Within PET-OMat-S+D3(BJ) (machine-learned potential), ordered InSe$_{0.75}$S$_{0.25}$ (P3m1) is found to have a G$_{H}$ of 11.46 GPa, a Young's modulus (Voigt–Reuss–Hill average) of 30.16 GPa, a C11 of 60.17 GPa, a C12 of 20.72 GPa, a C13 of 13.11 GPa and a C33 of 38.90 GPa.

As1 Ga5 N2 P2 (R3m) was studied in PET-OMAD-S (machine-learned potential), where its G$_{H}$ equals 47.44 GPa, its Young's modulus (Voigt–Reuss–Hill average) equals 122.3 GPa, its C11 equals 156.1 GPa, its C12 equals 67.13 GPa, its C13 equals 53.65 GPa and its C33 equals 211.9 GPa.

Within MACE-MPA-0 (machine-learned potential), Al1 Co2 Nb1 (P4/mmm) is found to have a G$_{H}$ of 87.23 GPa, a Young's modulus (Voigt–Reuss–Hill average) of 228.8 GPa, a C11 of 299.1 GPa, a C12 of 116.7 GPa, a C13 of 164.4 GPa and a C33 of 350.1 GPa.

Within DFT (r2SCAN), Ge2 N4 Sn1 (I$\bar{4}$2d) is found to have a G$_{H}$ of 80.42 GPa, a Young's modulus (Voigt–Reuss–Hill average) of 207.2 GPa, a highest phonon frequency at q = 0 for the cell used in the calculation of 831.9 cm⁻¹, a Poisson's ratio (Voigt–Reuss–Hill average) of 0.288, a Vickers hardness (empirical model) of 12.14 GPa and a polycrystalline longitudinal sound velocity of 6.646 km/s.

ordered Hf$_{0.4}$Zr$_{0.2}$Ti$_{0.4}$N (Imm2) was studied in PET-OMat-S (machine-learned potential), where its G$_{H}$ equals 140.6 GPa, its Young's modulus (Voigt–Reuss–Hill average) equals 355.0 GPa, its Poisson's ratio (Voigt–Reuss–Hill average) equals 0.262, its polycrystalline longitudinal sound velocity equals 6.868 km/s, its transverse sound velocity v$_{t}$ of the polycrystalline aggregate equals 3.898 km/s and its Debye temperature from elastic constants equals 579.9 K.

TiGaSb (Fdd2) was studied in PET-OMat-S (machine-learned potential), where its G$_{H}$ equals 56.39 GPa and its Young's modulus (Voigt–Reuss–Hill average) equals 140.1 GPa.

ordered InP$_{0.6}$Sb$_{0.4}$ (R3m) was studied in DFT-PBEsol, where its G$_{H}$ equals 24.60 GPa, its Young's modulus (Voigt–Reuss–Hill average) equals 64.06 GPa, its C11 equals 90.27 GPa, its C12 equals 38.31 GPa and its C13 equals 31.65 GPa.

Within MACE-MPA-0 (machine-learned potential), Ag2AlGaTe4 (I-4) is found to have a G$_{H}$ of 14.63 GPa, a Young's modulus (Voigt–Reuss–Hill average) of 38.93 GPa and a highest phonon frequency at q = 0 for the cell used in the calculation of 273.3 cm⁻¹.

Within PET-OMAD-S (machine-learned potential), Mg4SnGeSi2N8 (P1) is found to have a G$_{H}$ of 83.88 GPa, a Young's modulus (Voigt–Reuss–Hill average) of 212.7 GPa, a highest phonon frequency at q = 0 for the cell used in the calculation of 836.9 cm⁻¹, a mixing enthalpy with respect to Pc Mg$_{2}$GeSiN$_{4}$ and Pc Mg$_{2}$SnSiN$_{4}$ of 8.008 meV atom⁻¹, a Poisson's ratio (Voigt–Reuss–Hill average) of 0.268 and a polycrystalline longitudinal sound velocity of 8.087 km/s.

Ge2 Si6 Ti2 V1 Zr1 (C222) was studied in PET-OMat-S (machine-learned potential), where its G$_{H}$ equals 96.35 GPa, its Young's modulus (Voigt–Reuss–Hill average) equals 233.5 GPa, its highest phonon frequency at q = 0 for the cell used in the calculation equals 387.1 cm⁻¹ and its mixing enthalpy with respect to C222 TiVGeSi$_{3}$ and C222 TiZrGeSi$_{3}$ equals 5.627 meV atom⁻¹.

As measured, SiC (phase not stated) has a shear modulus of 181 GPa (ceramic, 99.99% purity). As measured, SiC (α, P63mc) has a Young's modulus of 483 GPa (single crystal, whisker, vendor data). Within MACE-MPA-0 (machine-learned potential), rock-salt SiC (Fm-3m) is found to have a G$_{H}$ of 204.3 GPa, a Young's modulus (Voigt–Reuss–Hill average) of 457.9 GPa, a C11 of 426.3 GPa, a C12 of 88.68 GPa and a C44 of 232.0 GPa.

Within PBE+D4, ordered Al$_{0.75}$In$_{0.25}$P (P$\bar{4}$3m) is found to have a G$_{H}$ of 42.31 GPa, a Young's modulus (Voigt–Reuss–Hill average) of 108.5 GPa, a mixing enthalpy with respect to F$\bar{4}$3m InP and F$\bar{4}$3m AlP of 10.37 meV atom⁻¹, a Poisson's ratio (Voigt–Reuss–Hill average) of 0.282, a Vickers hardness (empirical model) of 6.388 GPa and a polycrystalline longitudinal sound velocity of 6.706 km/s.

Within DFT-PBEsol, Ge2 Si3 Sn1 (P3m1) (remark: doubtful) is found to have a G$_{H}$ of 44.08 GPa, a Young's modulus (Voigt–Reuss–Hill average) of 109.8 GPa, a C11 of 132.8 GPa, a C12 of 46.48 GPa, a C13 of 33.51 GPa and a C33 of 154.4 GPa.

Within SevenNet-l3i5 (machine-learned potential), Hf3 O8 V1 (C2/m) is found to have a G$_{H}$ of 86.09 GPa, a Young's modulus (Voigt–Reuss–Hill average) of 227.4 GPa, a highest phonon frequency at q = 0 for the cell used in the calculation of 770.0 cm⁻¹, a Poisson's ratio (Voigt–Reuss–Hill average) of 0.321, a polycrystalline longitudinal sound velocity of 6.324 km/s and a transverse sound velocity v$_{t}$ of the polycrystalline aggregate of 3.248 km/s.

C1 Hf4 N5 Nb2 (P3m1) was studied in SevenNet-l3i5 (machine-learned potential), where its G$_{H}$ equals 113.7 GPa, its Young's modulus (Voigt–Reuss–Hill average) equals 299.7 GPa, its C11 equals 427.9 GPa, its C12 equals 197.7 GPa, its C13 equals 210.9 GPa and its C33 equals 371.7 GPa.

Within DFT (LDA), ordered HgTe$_{0.75}$Se$_{0.25}$ (P$\bar{4}$3m) (remark: doubtful) is found to have a G$_{H}$ of 12.48 GPa, a Young's modulus (Voigt–Reuss–Hill average) of 34.82 GPa, a transverse sound velocity v$_{t}$ of the polycrystalline aggregate of 1.240 km/s and a Debye temperature from elastic constants of 131.1 K.